{"formula": "sapphire (alumina)", "case": "hafnium-calcium pair (Hf_{Al}–Ca_{Al}), charge +2, spin 1, about C1 symmetry, nucleus: Al with 6 O at 1.79 to 2.20 Å, 2.2 Å from the atom with the most spin", "xc": "DFT-HSE06", "remark": "the isotropic part lacks core polarization", "a_iso(²⁷Al) [MHz]": -11.2, "axial part b of the aluminum-27 hyperfine interaction (A∥ = A_iso + 2b) [MHz]": 0.26}
{"formula": "aluminum nitride (AlN)", "case": "hafnium-gallium pair (Hf_{Al}–Ga_{Al}), charge 0, spin 1/2, about C1 symmetry, nucleus: Al with 4 N at 1.87 to 1.90 Å, 5.33 Å from the atom with the most spin", "xc": "PBEsol on HSE06 geometries", "remark": "the isotropic part lacks core polarization", "a_iso(²⁷Al) [MHz]": 32.4, "axial part b of the aluminum-27 hyperfine interaction (A∥ = A_iso + 2b) [MHz]": 1.01}